Simulation summary

- RbRuF6, film with its surfaces parallel to the (11-20) planes, around 8 angstroms thick, outermost fluorine swapped out for chlorine: PBEsol computed electronic band gap 0.7 eV